DFT (LDA) run on Ru4Pt2CoNiAl8 (space group I4/mmm) (remark: doubtful: it includes the strain energy of another functional's geometry) finished: mixing energy relative to Ru₂PtCoAl₄ and Ru₂PtNiAl₄ in the P4/mmm structure = -0.513 meV atom⁻¹